First-principles data

According to PBEsol, the neutral Ni_i defect in H6Cu3NiO6Cl2 in R-3m (periodic cell with 36 atoms) has a largest host-atom relaxation distance of 3.221 Å.
According to r2SCAN, Ni2MoW5 in P-4m2 has a bulk modulus B_0 of 291 GPa.